r2SCAN+U gives monoclinic WO3 (P21/c) a static dielectric constant of 77. Measurements on it find a static permittivity of 300. r2SCANh gives ordered Sn0.25Ge0.75S (No. 146) a static dielectric constant of 15.